First-principles data

With r2SCAN with semicore states, we obtain for an O atom (bonded to 2 Ga and 1 Zn at 1.82 to 2.05 Å) in amorphous Ga-Zn mixed oxide with a molar Ga-to-Zn ratio of 1:1 (defect-free, quenched sample 3) (remark: such values missed their lab check; a learned potential made the glass) a quadrupole coupling C_Q of ¹⁷O of 3.66 MHz.